Computed values

Q: What does r²SCAN give for WFe2B4 in Immm, No. 71?
A: The average Bader volume of W is 11.3 Å³, the average Bader volume of Fe is 9.0 Å³ and the average Bader volume of B is 7.3 Å³.

Q: What does r²SCAN give for Ca4Pt2Au in R-3m, No. 166?
A: The hyperbolic bandwidth is 0.00 eV and the absorptive part ε2 of the interband dielectric function averaged from 800 to 2500 nm is 37.